First-principles data

r2SCAN+rVV10 predicts that tetragonal TlSe (I4/mcm) has a fraction of thallium s states at the valence band edge of 28 %.